Li4(O2)3 [Cc], (110) surface, ending in 2 Li over O
functional: r2SCAN
electron work function: 4.47 eV

thorium ruthenium phosphide (ThRu4P12) [Im-3], (211) facet, terminated by Ru (out of ThRu2) over P
functional: r2SCAN
electron work function: 4.38 eV

titanium iridium phosphide (TiIrP) [Pnma], (100) facet, terminated by Ti over Ir
functional: r2SCAN
electron work function: 3.30 eV

lanthanum telluride (La3Te4) [I-43d], (110) facet, terminated by a half layer of La over Te
functional: r2SCAN+rVV10
electron work function: 2.89 eV

zirconium copper telluride (Zr6CuTe2) [P-62m], (0001) facet, terminated by Zr3Cu over Zr3Te2
functional: r2SCAN
electron work function: 3.41 eV

dysprosium nickel germanide (DyNi2Ge2) [I4/mmm], (001) facet, terminated by Ge over 2 Ni
functional: r2SCAN
electron work function: 4.57 eV

Ti-Pt-Au-Al compound Ti2PtAuAl2 [P-6m2], (10-10) facet, terminated by a half layer of AuAl over PtAl
functional: r2SCAN
electron work function: 4.39 eV

Li-Dy-Sn compound LiDySn [P6_3mc], (0001) facet, terminated by a half layer of Dy over Li
functional: r2SCAN
electron work function: 2.35 eV

Y-Co-Ru compound Y2CoRu3 [R-3m], (0001) facet, terminated by Y over 3 Ru
functional: r2SCAN
electron work function: 2.01 eV

cubic Mn7BiO12 (110) surface, terminated by 2 O over O, BiMn3, O, 2 O, 2 O and Mn4O
functional: r2SCAN
electron work function: 4.90 eV

L10 CuNi (101) surface, terminated by CuNi over CuNi
functional: r2SCAN
electron work function: 4.93 eV

MoSi2-type CuHf2 (101) surface, terminated by a half layer of Cu over Hf
functional: r2SCAN
electron work function: 3.83 eV